compound; space group; theory; incompressibility [GPa]
Y2Be2[B2O6(OH)](OH)3; P2_1; r2SCAN; 151